* SrCu2Zn2 (I4/mmm, #139): r²SCAN Fermi-level DOS projected onto Sr 4d orbitals (per eV per Sr atom) 0.77, Fermi-level DOS projected onto Cu 3d orbitals (per eV per Cu atom) 0.073, Fermi-level DOS projected onto Zn 3d orbitals (per eV per Zn atom) 0.006
* Sc6Zn5In (Immm): r²SCAN reflectivity (450 nm) 47 %, reflectivity (550 nm) 49 %, reflectivity (633 nm) 53 %, reflectivity (650 nm) 53 %